DFT results

Q: What does HSE give for orthorhombic GeAsS (Pnna)?
A: The theoretical smallest direct gap is 2.77 eV and the theoretical energy gap including spin-orbit interaction is 2.58 eV.

Q: What does r2SCAN+U+rVV10 give for monoclinic KCuCrCl6 (C2)?
A: The theoretical smallest direct gap is 0.92 eV.

Task: estimate the HSE result for RhGeSe (P21).
Answer: theoretical smallest direct gap 0.97 eV and theoretical energy gap including spin-orbit interaction 0.67 eV

Task: estimate the r2SCAN+rVV10 result for C13H14N2O6S (P-1).
Answer: theoretical smallest direct gap 3.57 eV

Q: What does GW (G0W0@r2SCAN) give for Mg2SnSiP4 (I-4)?
A: The theoretical smallest direct gap is 2.57 eV, the quasiparticle residue at the top of the valence band is 0.76, the quasiparticle weight at the conduction band minimum is 0.79, the theoretical energy gap including spin-orbit interaction is 2.56 eV and the theoretical lowest direct energy gap with spin–orbit effects is 2.56 eV.

Task: estimate the HSE result for tetragonal HfZr3O8 (I-42m).
Answer: theoretical smallest direct gap 5.88 eV, theoretical energy gap including spin-orbit interaction 5.83 eV and theoretical lowest direct energy gap with spin–orbit effects 5.88 eV

Task: estimate the HSE result for orthorhombic C4H24B2MgN4 (P2_12_12).
Answer: theoretical smallest direct gap 7.66 eV and theoretical energy gap including spin-orbit interaction 7.60 eV

Q: What does HSE give for CsNaAg2Po2 (P-3m1)?
A: The theoretical smallest direct gap is 0.63 eV and the theoretical energy gap including spin-orbit interaction is 0.00 eV.

Task: estimate the HSE result for Pd2P2O7 (C2/m).
Answer: theoretical smallest direct gap 2.77 eV and theoretical energy gap including spin-orbit interaction 2.77 eV

Q: What does r2SCAN+rVV10 give for monoclinic NaTlLaCl5 (C2/c)?
A: The theoretical smallest direct gap is 4.56 eV and the theoretical energy gap including spin-orbit interaction is 4.40 eV.

Q: What does HSE give for C12H7Br2N (P21)?
A: The theoretical smallest direct gap is 3.67 eV and the theoretical energy gap including spin-orbit interaction is 3.61 eV.

Task: estimate the HSE result for trigonal Cs2NaCrBr6 (P-3m1).
Answer: theoretical smallest direct gap 3.19 eV

Task: estimate the HSE result for Fe2SnBr8 (C2/m).
Answer: theoretical smallest direct gap 1.91 eV and theoretical energy gap including spin-orbit interaction 1.90 eV

Task: estimate the r2SCAN+rVV10 result for C14H18O8 (P21).
Answer: theoretical smallest direct gap 5.17 eV

Task: estimate the HSE result for orthorhombic Cs2PaS3 (Cmcm).
Answer: theoretical smallest direct gap 1.89 eV

Q: What does GW (G0W0@r2SCAN) give for monoclinic TiGeO4 (P2_1/c)?
A: The theoretical smallest direct gap is 3.48 eV, the quasiparticle residue at the top of the valence band is 0.74, the quasiparticle weight at the conduction band minimum is 0.75, the theoretical energy gap including spin-orbit interaction is 3.48 eV and the theoretical lowest direct energy gap with spin–orbit effects is 3.48 eV.

Q: What does HSE give for rhombohedral TlCaSCl (R3m)?
A: The theoretical smallest direct gap is 3.85 eV, the theoretical energy gap including spin-orbit interaction is 3.14 eV and the theoretical lowest direct energy gap with spin–orbit effects is 3.73 eV.

Q: What does r2SCAN+rVV10 give for orthorhombic Bi3GaS6 (Cmc2_1)?
A: The theoretical smallest direct gap is 1.90 eV and the theoretical energy gap including spin-orbit interaction is 1.21 eV.

Task: estimate the HSE result for monoclinic Li3In(PO4)2 (C2/m).
Answer: theoretical smallest direct gap 5.77 eV and theoretical energy gap including spin-orbit interaction 5.59 eV

Task: estimate the HSE result for triclinic C46H26Cl6 (P-1).
Answer: theoretical smallest direct gap 0.43 eV, theoretical energy gap including spin-orbit interaction 0.43 eV and theoretical lowest direct energy gap with spin–orbit effects 0.43 eV

Q: What does HSE give for orthorhombic EuUO3 (Pnma)?
A: The theoretical smallest direct gap is 2.09 eV.

Task: estimate the HSE result for monoclinic Tl2Ca2PuO6 (C2/m).
Answer: theoretical smallest direct gap 2.33 eV

Task: estimate the HSE result for triclinic C8H26Br6O4S4Te (P-1).
Answer: theoretical smallest direct gap 3.42 eV, theoretical energy gap including spin-orbit interaction 3.06 eV and theoretical lowest direct energy gap with spin–orbit effects 3.09 eV

Task: estimate the r2SCAN+rVV10 result for trigonal RbKSeS (P3m1).
Answer: theoretical smallest direct gap 1.69 eV

Task: estimate the GW (G0W0@r2SCAN) result for orthorhombic Cs(NH3)NH2 (Pnma).
Answer: theoretical smallest direct gap 5.29 eV, quasiparticle residue at the top of the valence band 0.78, quasiparticle weight at the conduction band minimum 0.86, theoretical energy gap including spin-orbit interaction 5.28 eV and theoretical lowest direct energy gap with spin–orbit effects 5.30 eV

Task: estimate the r²SCAN result for trigonal SrBe2As2 (P-3m1).
Answer: theoretical smallest direct gap 1.44 eV

Task: estimate the HSE result for monoclinic SrPmAgTe3 (P2_1/m) (remark: 4f levels left out).
Answer: theoretical smallest direct gap 1.22 eV, theoretical energy gap including spin-orbit interaction 0.99 eV and theoretical lowest direct energy gap with spin–orbit effects 1.07 eV

Q: What does HSE give for CoVO3 (P-1)?
A: The theoretical smallest direct gap is 2.76 eV.

Task: estimate the HSE result for PbCuF6 (P-1).
Answer: theoretical smallest direct gap 2.84 eV

Task: estimate the HSE result for Rb2Ni2UTe4 (P-1).
Answer: theoretical smallest direct gap 1.45 eV

Task: estimate the HSE result for Li2SrMnCl8 (P-1).
Answer: theoretical smallest direct gap 1.75 eV

Task: estimate the HSE result for rhombohedral Li2SrMnBr6 (R3).
Answer: theoretical smallest direct gap 5.17 eV